Computed values

scandium lutetium aluminum oxide (ScLuAl2O6) in P-3m1, no. 164 was studied in WC, where its electron effective mass m* equals 0.40 m0.